DFT results

reaction Rh(CH3CH(CH2)CH3)(PF3)2* → Rh(CH3C(CH2)CH3)(PF3)2* + H* on Al/Rh-terminated RhAl(110) by harmonic transition-state theory on RPBE//rev-vdW-DF2 (remark: further bonds break past the saddle) -> log10 of the forward rate constant in s⁻¹ (200 °C) 8.8, log10 of the forward rate constant in s⁻¹ (300 °C) 9.7, log10 of the forward rate constant in s⁻¹ (400 °C) 10.3
SiH2CH3* on the Ni-terminated δ-Ni2Si(100) surface (axes b < a < c) by rev-vdW-DF2 -> shortest bond from adsorbate Si to surface Ni 2.26 Å, shortest bond from adsorbate H to surface Ni 1.62 Å, C-H bond length within the adsorbate 1.10 Å, C-Si bond length within the adsorbate 1.88 Å, Si-H bond length within the adsorbate 1.67 Å
saddle point for the gas-phase InCl3 + SiH4 → In(SiH3)Cl2 + HCl silylation reaction, on the singlet surface by ωB97X-D3(BJ) -> H-Cl distance (forming bond) 1.59 Å, H-Cl Mayer bond order (forming bond) 0.45
fully strained (unrelaxed in-plane) epitaxial Re layer on W(100) by r²SCAN+rVV10 (remark: this method missed its lab check on wetting; the slab's magnetism may be an artefact) -> energy per atom to add monolayer 1 from the unstrained bulk metal (negative if it wets) -0.47 eV, energy per atom to add monolayer 2 from the unstrained bulk metal 0.30 eV, energy per atom to add monolayer 3 from the unstrained bulk metal 0.13 eV, change in surface energy from the first monolayer, against the bulk metal -0.75 J/m², binding energy per atom of the first monolayer against free atoms (positive if bound) 8.43 eV, energy per atom to bury the first monolayer under the substrate's top layer 0.37 eV
the gas-phase dissociation HNO3⁺ (in loosely held pieces) → HONO⁺ + O, parent molecule: nitric acid by ωB97M-V//ωB97X-D3(BJ) (remark: not checked against measurements) -> dissociation energy at 0 K 2.73 eV
gas-phase dissociative electron attachment e⁻ + BCpCl2 → BCpCl⁻ + Cl by CCSD(T)//ωB97X-D3(BJ) (remark: not checked against measurements) -> thermochemical threshold energy at 0 K 3.33 eV
underdense amorphous InGaZnO4 of density 4.75 g/cm³, Ga atom (bonded to 4 O; 3.10 Å from the defect) at interstitial H (charge -1; as H on metal; nearest metals In at 1.9 Å, Zn at 1.9 Å, In at 2.3 Å, Ga at 3.1 Å and In at 3.3 Å) by LAK on r²SCAN geometries (remark: such values missed their lab check; a learned potential made the glass; usually not the lowest form at this charge; includes a lasting rearrangement of the glass) -> quadrupole coupling C_Q of ⁷¹Ga 23.1 MHz
HfO2 in the antipolar orthorhombic phase, space group Pbca (No. 61), epitaxially strained to the (101) plane of the polar phase at -3% biaxial strain, in its own lowest-energy orientation by r2SCAN (remark: not checked against measurements) -> energy relative to the polar Pca21 film -30.8 meV per formula unit
gas-phase dissociative ionization e⁻ + Al(NEtMe2) → Al⁺ + NEtMe2 + 2 e⁻ by r²SCAN-D4//ωB97X-D3(BJ) (remark: not checked against measurements) -> thermochemical threshold energy at 0 K 6.88 eV
aqueous cleavage of the Si-N bond of Si(NH2)2(OH)-NHSiH3 (a cluster model of silicon nitride) by water (helped by NH4⁺), 3 additional explicit waters, etchant concentration 1 mol/L, associative mechanism, alternative to the lowest-energy path located by LC-ωPBE-D3(BJ)/SMD//B3LYP-D4 (remark: this method missed its lab check; a structure keeps a stray imaginary mode; ωB97M-V's Si-N barriers are far below those from measured etch rates) -> Gibbs energy barrier at 25 °C (largest rise from the reactants or any minimum reached first) 44.2 kJ/mol
organosilicate glass (SiCOH) with CH2 as a quarter of its bridges (modelled as Si32C16O48H32), one CH4 molecule, at one cell's bottleneck, in a ring of 10 Si, 3 C and 7 O atoms, centred 1.65 Å from the nearest atom of the undisturbed glass, closest contact H to H 1.86 Å, at the transition state by r²SCAN+rVV10 (remark: the glass is a bond-switching model) -> harmonic wavenumber of the guest with the glass held still (7th highest mode) 1350 cm-1, harmonic wavenumber of the guest with the glass held still (8th highest mode) 1330 cm-1, harmonic wavenumber of the guest with the glass held still (9th highest mode) 1310 cm-1, harmonic wavenumber of the guest with the glass held still (10th highest mode) 500 cm-1, harmonic wavenumber of the guest with the glass held still (11th highest mode) 390 cm-1, harmonic wavenumber of the guest with the glass held still (12th highest mode) 300 cm-1
hydroxylated rutile SnO2(110), with 4.7 terminal OH and 4.7 bridging OH per nm², after adsorbing 4.7 HF per nm², reaction HF(g) → HF(surface, split or whole), 1.29 nm² cell by RPBE//r²SCAN+rVV10 (remark: not checked against measurements; sensitive to the slab's thickness) -> mean reaction energy (from zero up to this coverage) -0.77 eV, mean reaction energy (from 3.1 per nm² up to this coverage) -0.88 eV
aqueous Si-O scission with OH⁻ as the etching species (Si(OSiH3)2(OH)-OSiH3 cluster for SiO2), microsolvated by 3 extra waters, 1 mol/L etchant, associative route by LC-ωPBE-D3(BJ)/SMD//B3LYP-D4 (remark: this method missed its lab check) -> Gibbs energy barrier at 25 °C (largest rise from the reactants or any minimum reached first) 73.8 kJ/mol, log10 of the Eyring rate per bond in s⁻¹ (25 °C, 1 mol/L of etchant) -0.1
the gas-phase dissociative electron attachment e⁻ + TiCl3(NSi2H6) → TiCl3 + NSi2H6⁻ by ωB97M-V//ωB97X-D3(BJ) (remark: not checked against measurements) -> thermochemical threshold energy at 0 K 0.58 eV
BaF2(111), reaction Ba(acac)* + F* + Hacac(g) → Ba(acac)2* + HF(g) at a top Ba atom (originally bonded to 7 F), 1.48 nm² cell by ωB97M-V//r²SCAN+rVV10 (remark: not checked against measurements) -> reaction energy of the ligand's uptake 0.02 eV
reaction Co(CH2CHCH2)* → Co* + CH2CHCH2* on Co/Si-terminated CoSi(100) precovered with 15.4 Si per nm², lateral cell area: 1.17 nm² by optB88-vdW//rev-vdW-DF2 (remark: the same calculation in rev-vdW-DF2 missed its lab check on clean surfaces' barriers; the surface itself rearranges; the layer rearranges into a higher form than its reference, and a lower one may exist) -> activation barrier from the adsorbed reactant 0.95 eV, reverse activation barrier from the separately adsorbed products 2.20 eV, energy of the transition state less that on the clean surface, both relative to the gas -1.04 eV
HCOOH adsorbed on Ru(0001), with a full layer of H in fcc hollows, coverage 0.99 per nm², intact by rev-vdW-DF2 (remark: not checked against measurements) -> adsorption energy (negative if bound) -0.23 eV
α-cristobalite SiO2(101) slab bearing 4.9 single silanols (≡Si-OH) per square nanometer of surface, band of the Si-O stretch of O bonded to Hf and Si (mixed with the Hf-O stretch of O bonded to Hf and Si; one mode per cell) at the reacting site after the step Hf-O-H* + HfCl4 → Hf-O-HfCl3* + HCl (earlier: HfCl4 binds at O-H and loses Cl as HCl, then H2O replaces the grafted group's Cl with OH, releasing HCl (three times)), A_cell = 1.6 nm² by r²SCAN+rVV10 (remark: the product may have lower forms) -> mean length of the stretching bonds 1.618 Å, Cartesian force constant between the bond's two atoms (along the bond) 24.6 eV/Å², share of the named motion in the band 53 %
amorphous In-Ga-Zn oxide (In:Ga:Zn = 1:1:4), O atom (neighbours In at 2.05 Å (which has 4 O), In at 2.25 Å (6 O), In at 2.27 Å (6 O), Zn at 2.28 Å (4 O); 1.96 Å from the defect) at an O vacancy (charge +2; the missing O was bonded to 1 In and 3 Zn; nearest metals Zn at 1.9 Å, Zn at 2.1 Å, In at 2.2 Å, Zn at 2.5 Å and Zn at 3.6 Å), 1 eV broadening, energy scale calibrated to ZnO's measured peak by LAK with a full core hole on r²SCAN geometries (remark: not checked against measurements; a learned potential made the glass) -> peak cross-section of the O K-edge absorption (1st of 3 peaks) 0.98 Mb, peak cross-section of the O K-edge absorption (2nd of 3 peaks) 0.88 Mb, peak cross-section of the O K-edge absorption (3rd of 3 peaks) 0.60 Mb
H-terminated Si(001)-(2×1) with nonrebonded SB steps, reaction SiH3(g) + H* → SiH4(g) (abstraction by a radical) at a surface Si atom at a step's edge, lateral cell area of 4.73 nm² by HSE06-D3(BJ)//r²SCAN+rVV10 with a CCSD(T) cluster correction (remark: not checked against measurements) -> reaction energy (from the separated reactants to the separated products) -0.57 eV, reaction energy (from the separated reactants to the adsorbed products, before desorption) -0.84 eV, desorption energy of the gaseous product 0.27 eV
Ruddlesden-Popper form of Sr3Zr2O7, (001) film at 0% biaxial strain, space group Cmc21, the ideal Ruddlesden-Popper cell's axes a ≤ b, single domain at 0 K and fixed strain by r²SCAN+rVV10 with PBEsol's Born charges and ε∞ (remark: not checked against measurements) -> mean static permittivity 26.7, static permittivity normal to the film 18.2, static permittivity along a 30.9, static permittivity along b 30.9, static permittivity along c 18.2
Cl-loss channel forming NiBr⁻ in DEA to gaseous NiClBr by CCSD(T)//ωB97X-D3(BJ) (remark: not checked against measurements; a ground state's spin is unsure) -> thermochemical threshold energy at 0 K 2.42 eV
Lu-doped monoclinic HfO2 (P21/c) with Lu on 12.5% of cation sites and charge-compensating vacancies on 3.12% of O sites, cell and ions relaxed to zero stress, single Hf28Lu4O62 SQS cell by r²SCAN+rVV10 (remark: not checked against measurements) -> mean optical permittivity 4.44
β-Si3N4 (space group P63/m), C on Si's site next to interstitial H, net spin 1 μB at charge -2 and 0 μB at charge -3, in a metastable form at charge -3 by DD-r²SCAN + one-dimensional multiphonon theory with HSE06 coupling (remark: it has rearranged away from the named sites; one charge is never the lowest (negative U); the repulsion is overstated; such values missed their lab check badly, and real capture can be far faster) -> direct multiphonon capture cross-section at 300 K (electron capture at charge -2) 2.2e-19 cm²
B at the coincidence interface of Ir(111) with two sheets of graphene, most stable site, one solute atom per 0.83 nm², matched at 13:16 surface cells, rotated by 13.9°, graphene strained by -0.5% and -0.5% by r²SCAN+rVV10 (remark: an idealized interface, with no sites tried inside the graphene) -> shortest B-Ir distance from the solute 2.01 Å, shortest B-C distance from the solute 2.32 Å, Bader charge of the B solute 0.50 e, Voronoi volume of the B solute 13.3 Å³
CH3NH2 on the Sc/Si-terminated ScSi(010) surface (c < a < b setting) by rev-vdW-DF2 (remark: the program warned about an electronic state) -> zero-point energy change on adsorption 0.06 eV, net Bader charge on the adsorbate -0.05 e, work function change on adsorption (one adsorbate per 1.16 nm²) -0.45 eV, highest harmonic wavenumber of the adsorbate 3388 cm-1
dissociation of an isolated ZrClBr2 molecule into ZrBr2 and Cl⁻ upon capture of a free electron by r²SCAN-D4//ωB97X-D3(BJ) (remark: not checked against measurements) -> thermochemical threshold energy at 0 K 1.69 eV
isolated neutral Cl–Ca atom pair, different orbitals for different spins, lowest state found by scalar-relativistic LDA (remark: unlike r2SCAN's) -> net number of unpaired spins (1 Å apart) 1
gaseous Mo(C4H6), name: (butadiene)molybdenum by r²SCAN-D4//ωB97X-D3(BJ) (remark: a ground state's spin is unsure) -> electronic energy of the quintet relative to the triplet -0.14 eV
reaction MoF6(gas) + 7/4 Si2H6(gas) ⟶ MoSi2(solid) + 3/2 SiF4(gas) + 21/4 H2(gas) by optB88-vdW//rev-vdW-DF2 (remark: this method missed its lab check, putting depositions too far uphill) -> electronic reaction energy -7.77 eV, reaction free energy with each gas at 1 bar (200 °C) -9.75 eV, reaction free energy with each gas at 1 bar (300 °C) -10.12 eV, reaction free energy with each gas at 1 bar (400 °C) -10.50 eV
cleavage of adsorbed SiH2Br2 into adsorbed SiHBr2 and one H adatom on the Si-terminated (021) face of TiSi2 in the C49 structure (lattice constants ordered a < c < b) by RPBE//rev-vdW-DF2 (remark: not checked against measurements) -> reaction energy (each species adsorbed separately) -0.64 eV
the first intermediate in the aqueous cleavage of the Si-Si bond of Si(OSiH3)(SiH3)2-SiH3 (a cluster model of silicon under its native oxide) by water, 3 further explicit waters, in pure water, associative path; at this point: adduct by ωB97M-V/SMD//B3LYP-D4 -> Si-Si Wiberg bond order (bond to the leaving group) 0.95, intrinsic atomic orbital charge on the central Si 0.55 e, intrinsic atomic orbital charge on the leaving Si 0.35 e